First-principles data

Sr2CuGaO3S(100) slab (P4/nmm), 7.7 Å film
functional: HSE06
ionization energy: 3.92 eV